Calculated properties

With PBEsol, we obtain for GeTi3O8 (No. 10) a Voigt–Reuss–Hill shear modulus of 116.0 GPa, a Young's modulus (Voigt–Reuss–Hill average) of 297.3 GPa, a νH of 0.281, a longitudinal acoustic velocity (polycrystalline average) of 9.008 km/s and an aggregate shear-wave velocity VS of 4.969 km/s. Calculations on Cr2PdNi3P3 (No. 38) with PBEsol yield a formation energy of -0.58 eV atom⁻¹. Calculations on Lu4S (R-3m) with MS1 yield a formation energy of -0.71 eV atom⁻¹. With r2SCAN, we obtain for TaVNi6 (Cmmm) (+3% uniaxial strain along [100], other dimensions held) a lowest zone-centre optic mode frequency (negative when imaginary) of 107.1 1/cm.